First-principles data

ZrCuSiP (P4/nmm, No. 129), conduction-band electrons / r2SCAN with spin–orbit coupling (remark: The undoped crystal's own electrons and holes change the coefficient by 10 μV/K or more up to 10²¹ per cm³ at 300 K, up to 10²¹ at 600 K and up to 10²¹ at 900 K, and the second set's often at heavier doping and lower temperature too. Those values hang on the overlap, and on giving electrons and holes the same relaxation time. r2SCAN can close a real gap. HSE06 gives these bands no gap) / 600 K Seebeck coefficient when doped to 1e+18 carriers per cubic centimeter -14 μV/K / 600 K Seebeck coefficient when doped to 1e+19 carriers per cubic centimeter -14 μV/K / 600 K Seebeck coefficient when doped to 1e+20 carriers per cubic centimeter -13 μV/K / 600 K Seebeck coefficient when doped to 1e+21 carriers per cubic centimeter -9 μV/K
BaMg$_{2}$Ga$_{2}$N$_{4}$ (Cm, No. 8), 300 K / DFT (r2SCAN) / lattice thermal conductivity along the a axis within a single 100 nm grain 3.4 W/m-K / intragranular κ$_{lat}$ along the b axis (grain size 100 nm) 7.2 W/m-K / intragranular κ$_{lat}$ along the c axis (grain size 100 nm) 3.2 W/m-K
AgScS$_{2}$ (P-3m1, No. 164) / HSE06 with spin–orbit coupling / intrinsic Seebeck coefficient along the a axis at 900 K 26 μV/K / intrinsic c-axis thermopower at 900 K 513 μV/K
K$_{4}$PbO$_{4}$ (P-1, No. 2) / DFT (r2SCAN) / K-projected mean phonon frequency 131 1/cm / Pb-projected mean phonon frequency 117 1/cm / O-projected mean phonon frequency 309 1/cm
Li$_{4}$TaN$_{3}$ (Ibca, No. 73), 300 K / DFT (r2SCAN) / lattice thermal conductivity along the a axis within a single 100 nm grain 4.8 W/m-K / intragranular κ$_{lat}$ along the b axis (grain size 100 nm) 4.0 W/m-K / intragranular κ$_{lat}$ along the c axis (grain size 100 nm) 3.8 W/m-K
SrCr4Se8 (R-3m) / r2SCAN+rVV10 / Sr-projected mean phonon frequency 99 1/cm / Cr-projected mean phonon frequency 196 1/cm / Se-projected mean phonon frequency 143 1/cm
Ca$_{6}$SeS$_{5}$ (C2/m, No. 12) / DFT (r2SCAN) / position of the strongest infrared absorption band 223 1/cm / band strength A of the most intense IR absorption 1524 km/mol / infrared intensity sum 5085 km/mol / highest infrared-active longitudinal optical mode frequency 339 1/cm
Rb$_{3}$(CO$_{3}$)F (R-3c, No. 167) / DFT (r2SCAN) / maximum phonon frequency 1440 1/cm / zone-center wavenumber ν$_{LO}$ of the highest longitudinal mode 1440 1/cm / mean phonon frequency 343 1/cm / Θ$_{D}$ from the first moment of the phonon DOS 657 K / width of the largest phonon bandgap 413 1/cm / energy of zero-point lattice vibrations 63.7 meV atom⁻¹